Computed values

| compound | symmetry | system | theory | remark | result |
|---|---|---|---|---|---|
| In6S2OSe6 | Imm2 | - | hybrid DFT (HSE06) | - | calculated smallest direct gap 2.063 eV |
| FePt6Pd | I4/mmm | - | EAM (force field) | - | elastic Debye temperature 274.0 K |
| Pb3O4 (trilead tetraoxide) | Pbam | +0.5% biaxial strain in the (001) plane | HSE12s | - | calculated smallest direct gap 2.741 eV; hole mass (harmonic mean over directions) 0.675 m_e |
| La3Zr3Pd8 | R3 | on the lattice of La3Y3Pd8 | DFT (PBEsol) | - | calculated band gap 0.00 eV |
| Mg3Al2P4 | C2/c | - | DFT (PBEsol) | without LO-TO splitting | top optical phonon 438 cm⁻¹ |
| VMnIrCo | Pmmm | - | DFT-LDA | doubtful | magnetocrystalline anisotropy (positive for an easy axis) -0.086 meV/atom; magnetocrystalline anisotropy per volume (positive for an easy axis) -1.193 MJ/m³ |
| V3Co | Pm-3n | +2% biaxial strain in the (110) plane, other dimensions held | r2SCAN+rVV10 | - | calculated band gap 0.00 eV |
| CoPt | Amm2 | - | EAM (force field) | - | bulk modulus 225 GPa |
| LaSH | P-6m2 | at 12 GPa | DFT-LDA | - | calculated band gap 1.66 eV |
| Zr2PtS2Se4 | P3m1 | - | rVV10 | - | shear modulus (Hill average) 23.90 GPa; Young's modulus (Hill average) 59.63 GPa; elastic constant C11 123.2 GPa; elastic constant C12 31.48 GPa; elastic constant C13 15.62 GPa; elastic constant C33 39.80 GPa |
| Sc6SnGeO4 | C2/m | - | SevenNet-l3i5 (machine-learned potential) | without LO-TO splitting | top optical phonon 372 cm⁻¹ |
| C9H6FNO3Te | P-1 | - | r2SCAN+D3(BJ) | - | energy of formation -0.18 eV per atom |